Calculated properties

| formula | symmetry | theory | crystallographic density D_x [g/cm^3] | ΔE vs. competing phases [meV per atom] | crystal binding energy relative to isolated atoms [eV/atom] |
|---|---|---|---|---|---|
| Li2CeAs2 | P-3m1 | PBE | 4.66 | -17 | 3.70 |